{"formula": "H-transfer step from adsorbed CH2C(CH)OH to the Ru(10-11) surface, CH2C(CH)OH* → CH2C(CH)O* + H*", "xc": "optB88-vdW//rev-vdW-DF2", "remark": "not checked against measurements", "reaction energy (each species adsorbed separately) [eV]": -0.55}
{"formula": "the reaction CH3CH* + O* → CH3C* + OH* on Mo(111)", "xc": "RPBE//rev-vdW-DF2", "remark": "not checked against measurements", "reaction energy (each species adsorbed separately) [eV]": 0.00}
{"formula": "densified amorphous SiO2 network", "case": "reaction Si-O + HF → Si-F + H-O of one molecule with one Si-O bond, attack at the Si of one SiO4 unit, 1.63 Å bond taken as typical, leaving O shared by 2 Si with a bridging angle of 148°", "xc": "r2SCAN+rVV10", "remark": "this method missed its lab check on reaction energies; the glass is a bond-switching model", "reaction energy (from the free gas and the empty glass, negative if favourable) [eV]": 0.28}
{"formula": "the reaction MoO2(NH)Br* → MoO2Br* + NH* on Mo/N-terminated β-Mo2N(001)", "xc": "rev-vdW-DF2", "remark": "this method puts whole depositions too far uphill; the program warned about an electronic state", "reaction energy (each species adsorbed separately) [eV]": 0.07}
{"formula": "Si(111), with one H on each top Si atom", "case": "etch step (*Si)SiCl3 + HCl(g) → *SiH + SiCl4(g) (HCl breaking the last Si-Si back bond; once the site has reacted with 2 HCl), 1.15 nm² cell", "xc": "ωB97M-V//r2SCAN+rVV10 with a CCSD(T) cluster correction", "remark": "not checked against measurements; other bonds change too", "reaction energy (from the separated reactants to the adsorbed products, before desorption) [eV]": -0.79}
{"formula": "amorphous WO3 with 4.1 OH/nm² (model of the native oxide on W)", "case": "reaction O-H* + MoO2Cl2 → O-MoOCl2(OH)*, 1.46 nm² surface unit cell", "xc": "HSE06-D3(BJ)//r2SCAN+rVV10", "remark": "not checked against measurements; one patch of a glass that a learned potential made", "reaction energy (from the separated reactants to the adsorbed products) [eV]": -0.86}
{"formula": "step in which adsorbed CH3N(CH2)NH2 and adsorbed O react to give adsorbed CH3N(CH)NH2 and adsorbed OH on W(110)", "xc": "r2SCAN+rVV10//rev-vdW-DF2", "remark": "not checked against measurements", "reaction energy (each species adsorbed separately) [eV]": 0.58}
{"formula": "reaction Rh(EtCp)(chd)* + O* → Rh(cyclo[CH2CHCHCHCHCH])(EtCp)* + OH* on Rh(211)", "case": "chd: 1,3-cyclohexadiene", "xc": "r2SCAN+rVV10//rev-vdW-DF2", "remark": "this method puts whole depositions too far uphill; a bond is so stretched that an adsorbate may be little more than its pieces; the slab's lower magnetic state isn't used", "reaction energy (each species adsorbed separately) [eV]": -1.99}
{"formula": "AlCl* → Al* + Cl* on Cu(111)", "xc": "r2SCAN+rVV10//rev-vdW-DF2", "remark": "this method puts whole depositions too far uphill", "reaction energy (each species adsorbed separately) [eV]": 0.81}
{"formula": "Si0.5Ge0.5(100)-(2×1), with one F on each dimer atom", "case": "etch step (*Ge)2GeF2 + H(g) → (*Ge)GeHF2 + *Ge• (H• breaking the Ge-Ge back bond; once the site has reacted with 1 F2), 1.22 nm² cell", "xc": "HSE06-D3(BJ)//r2SCAN+rVV10", "remark": "not checked against measurements; its electronic state is in doubt; one random arrangement of the alloy", "reaction energy (from the separated reactants to the product) [eV]": -1.27}
{"formula": "the reaction SiCl2* → SiCl* + Cl* on Si/Ti-terminated C54-TiSi2(131) (axes a < b < c)", "xc": "rev-vdW-DF2", "remark": "not checked against measurements", "reaction energy (each species adsorbed separately) [eV]": -0.21}
{"formula": "surface decomposition of WCl6* to WCl5* + Cl* on the Si termination of tetragonal-phase WSi2(112)", "xc": "RPBE//rev-vdW-DF2", "remark": "this method puts whole depositions too far uphill", "reaction energy (each species adsorbed separately) [eV]": -1.09}
{"formula": "the reaction CH3CH2CHC* → CH3CHCHC* + H* on Ir(111)", "xc": "optB88-vdW//rev-vdW-DF2", "remark": "not checked against measurements", "reaction energy (each species adsorbed separately) [eV]": 0.07}
{"formula": "surface dissociation step HN(CH3)2* + * → N(CH3)2* + H* on Al/Ir-terminated IrAl(110)", "xc": "r2SCAN+rVV10//rev-vdW-DF2", "remark": "not checked against measurements", "reaction energy (each species adsorbed separately) [eV]": -0.05}
{"formula": "reaction Sc(acac)* + H* → Sc* + Hacac* on Sc/Si-terminated ScSi(010) (axes c < a < b)", "case": "Hacac: acetylacetone (enol), acac: acetylacetonate", "xc": "optB88-vdW//rev-vdW-DF2", "remark": "this method puts whole depositions too far uphill; the program warned about an electronic state", "reaction energy (each species adsorbed separately) [eV]": 3.03}
{"formula": "amorphous TiO2 with 4.1 OH per nm²", "case": "reaction MoCl5 → MoCl4* + Cl* at a full inhibitor layer of (dimethylamino)trimethylsilane (bound by SiMe3(NMe2) + H* → SiC3H9* + C2H7N; 3.4 per nm²), less one molecule per cell,, 1.46 nm² cell", "xc": "optB88-vdW//r2SCAN+rVV10", "remark": "not checked against measurements; a product has no bond to the surface, and might desorb; one patch of a glass that a learned potential made", "reaction energy (from the separated reactants to the adsorbed products) [eV]": -1.27}